Ra3Pb6Te2Se7 (P-31m) / DD-r2SCANH with spin-orbit coupling / calculated VBM–CBM gap 1.17 eV
Cu2BeSiTe4 (Pmn21) / hybrid DFT (HSE06) / calculated VBM–CBM gap 0.94 eV
NaAg3Ge4Si3S12 (R3c) / r2SCAN+rVV10 / calculated VBM–CBM gap 2.73 eV
K4YSb3Te8 (R-3m) / hybrid DFT (HSE06) / calculated VBM–CBM gap 1.20 eV
Pb3TiO6 (R3) / hybrid DFT (HSE06) / calculated VBM–CBM gap 2.91 eV
sanmartinite (ZnWO4) / r2SCAN+rVV10 / calculated VBM–CBM gap 3.27 eV
LiZn3S3Cl (Pmn21) / hybrid DFT (HSE06) / calculated VBM–CBM gap 3.69 eV
VSb (Cmcm) / DFT (r2SCAN) / calculated VBM–CBM gap 0.00 eV
Al4Ge3O12 (C2/m) / hybrid DFT (HSE06) / calculated VBM–CBM gap 4.89 eV
Au2Zr6Ti3N8 (P63/mmc) / DFT (r2SCAN) / calculated VBM–CBM gap 0.00 eV
BaSrIr (F-43m) / r2SCAN+rVV10 / calculated VBM–CBM gap 0.00 eV
calcium-ferrite-type CaGa2O4 (Pnma) / hybrid DFT (HSE06) / calculated VBM–CBM gap 5.10 eV
RbNaO (P4/nmm) / hybrid DFT (HSE06) / calculated VBM–CBM gap 3.68 eV
Be5TiN4 (Pmma) / hybrid DFT (HSE06) / calculated VBM–CBM gap 1.64 eV
ordered NiGe0.5Si0.5 (P21/c) / DFT (r2SCAN) / calculated VBM–CBM gap 0.00 eV
Fe14AlSi (P4/mmm) / DFT (r2SCAN) / calculated VBM–CBM gap 0.00 eV